Calculated properties

At the rev-vdW-DF2 level, TaNb2C3 (010) (Immm, #71) (film 4.4 angstroms in thickness) shows a density of states within about 0.2 eV of the Fermi energy of 0.401 states/eV per atom.
At the PBE level, Ga3NAs2 (100) (I-4m2, #119) (film 3.8 angstroms in thickness) shows an average distance from each atom to its closest neighbor of 2.169 angstrom, a film thickness t from the outermost nuclear positions of 3.784 angstrom and a shortest interatomic contact of 1.863 angstrom.
According to rev-vdW-DF2, an atomically thin sheet of ordered PdTe0.5Se1.5 (P21, #4) (1 monolayer) (remark: doubtful) has a valence band maximum below the vacuum level of 5.37 eV.
According to PBEsol, a neutral Al-on-Pt antisite in PtNi3Al4 (P4/mmm) (32-atom cell) has a density of states within about 0.4 eV of the Fermi energy of 0.378 states/eV per atom.
According to PBE, Zn substituting for Cu in NiCuAl2 (P4/mmm) (1 in 8) has a length of lattice vector a of 2.934 angstrom, a unit-cell edge length c of 5.944 angstrom, a mean dopant–neighbour distance over the 14 closest atoms of 2.764 angstrom and an atomic volume change ΔΩ/Ω0 of 0.849 %.
According to PBEsol, a neutral Te vacancy (site 7 of 9) in a sheet of Bi5SbTe9 (30-atom host supercell) (remark: doubtful) has a valence band maximum below the vacuum level of 4.86 eV.
According to LDA, zinc-blende AlP (110) (film 7.7 angstroms in thickness) has an average distance from each atom to its closest neighbor of 2.320 angstrom, a film thickness t from the outermost nuclear positions of 6.157 angstrom and a shortest interatomic contact of 2.311 angstrom.
At the SCAN level, a sheet of SiS2 (P21/c) (1 layer) shows a valence band maximum below the vacuum level of 6.78 eV.
According to LDA, β-TaNO (001) (film 5.1 angstroms in thickness) has an average distance from each atom to its closest neighbor of 1.932 angstrom, a film thickness t from the outermost nuclear positions of 4.596 angstrom and a shortest interatomic contact of 1.902 angstrom.
At the BLYP level, the (110) surface of antifluorite Li2S (Fm-3m) (4.0 Å film) shows a valence band maximum below the vacuum level of 4.99 eV.
According to PBE, face-centered cubic Ti (110) (film 17.2 angstroms in thickness) has an electron work function of 3.07 eV. Experimentally, Ti (P63/mmc) has a work function of 4.1 eV (approximate value, photoelectric threshold).
At the MACE-MPA-0 (machine-learned potential) level, AlTaO4 (001) (C2/m, #12) (film 18.6 angstroms in thickness) shows a surface energy per unit area of 0.77 J m⁻².
At the HSE06@PBE level, an atomically thin sheet of brucite (MgH2O2) (1 monolayer) shows a CBM depth below vacuum of 0.99 eV.
According to HSE06@PBE, MgCd2SeTe2 (P3m1, #156) has a calculated energy band gap of 1.48 eV.
According to r2SCAN, Fe5Ni2 (100) (C2/m, #12) (film 12.2 angstroms in thickness) (remark: doubtful: it includes the strain energy of another functional's geometry) has a surface energy per unit area of 2.40 J m⁻².
According to PET-OMat-S (machine-learned potential), Pt2AuGa3 (C2, #5) (remark: doubtful: it relaxed to a cell whose proportions differ from the given one's by over 8%) has a mean atomic volume of 18.2 Å³/atom.
According to r²SCAN+rVV10, Ta2MoSi6 (001) (C222, #21) (film 6.5 angstroms in thickness) (remark: doubtful: it includes the strain energy of another functional's geometry) has a surface energy per unit area of 2.66 J m⁻².
At the LDA level, neutral interstitial Se in ordered In0.25Ga0.75Se (P3m1, #156) (32 atoms per supercell, pure elements as reference) shows a defect formation energy of 0.57 eV.
At the WC level, GaAl2P3 (11-20) (P3m1, #156) (film 3.9 angstroms in thickness) shows a calculated min. direct gap of 2.185 eV.
At the PBEsol level, a thin film exposing the (0001) face of Al2O3 (around 9 angstroms thick, outermost aluminum swapped out for gallium) shows a CBM depth below vacuum of 2.44 eV.
According to r²SCAN+rVV10, Ag substituting for Mg in Mg2Si (Fm-3m) (1 in 32) (remark: doubtful) has a substitutional energy of 0.88 eV.
At the PBE+D3(BJ) level, a neutral Cu vacancy in vulcanite (CuTe) (32-atom host supercell) shows a density of states within about 0.4 eV of the Fermi energy of 0.402 states/eV per atom.
According to PBEsol, a neutral Ge interstitial in Sn2SiGe3 (P3m1) (24-atom cell, from the pure elements) has a defect formation energy of 2.10 eV.
At the rev-vdW-DF2 level, PtNiGe2 (100) (Pmn21, #31) (film 5.4 angstroms in thickness) shows an electron work function of 4.78 eV.
At the rev-vdW-DF2 level, CrSeTe (P3m1, #156) shows a length of lattice vector a of 3.604 angstrom and a unit-cell edge length c of 6.032 angstrom.
According to PBEsol, Se replacing I (site 1 of 3) in CsGeBrI2 (Pmm2, #25) (25% Se substitution) has a length of lattice vector a of 5.018 angstrom, a unit-cell parameter b of 8.146 angstrom, a unit-cell edge length c of 9.178 angstrom, a mean dopant–neighbour distance over the 2 closest atoms of 2.579 angstrom and an atomic volume change ΔΩ/Ω0 of -2.400 %.
At the PBE level, a thin film exposing the (110) face of TiAl (around 8 Å thick, {100} surface in the parent cubic setting, substitutional Ga on the outermost Al sites) shows an electron work function of 3.94 eV.
At the PET-OMAD-S (machine-learned potential) level, AuInSe2 (R3m, #160) shows a minimum optical phonon frequency ω_min at the Γ point (imaginary modes negative) of 35.00 1/cm.
According to optB88-vdW, ordered Bi2Te1.5S0.5Se (Pm, #6) has an electron band mass of 0.13 mₑ.
According to PBE, TaW3CN3 (P3m1) has a formation enthalpy of -0.35 eV atom⁻¹.
At the PBE+D3(BJ) level, Sn replacing Sb in BiSbSe3 (R3m, #160) (1/7 substitution) (remark: doubtful) shows a substitutional energy of -0.18 eV.
According to LDA, a neutral N vacancy (site 4 of 8) in ordered Ge0.5Si2.5N4 (Pm, #6) (28-atom host supercell) (remark: doubtful) has a calculated widest band gap in the vicinity of the Fermi level of 1.151 eV.